Calculated properties

When Rh (Fm-3m) (compressive loading in the [100] direction, uniaxial stress state) is calculated with DFT (r2SCAN), the distance between the Rh-Rh neighbours that the load stretches most (at 0% compressive strain) is 2.687 Å, the distance between the Rh-Rh neighbours that the load stretches most (at 0.8% compressive strain) is 2.694 Å, the distance between the Rh-Rh neighbours that the load stretches most (at 2% compressive strain) is 2.704 Å, the distance between the Rh-Rh neighbours that the load stretches most (at 4% compressive strain) is 2.724 Å, the distance between the Rh-Rh neighbours that the load stretches most (at 6% compressive strain) is 2.746 Å and the distance between the Rh-Rh neighbours that the load stretches most (at 8% compressive strain) is 2.771 Å.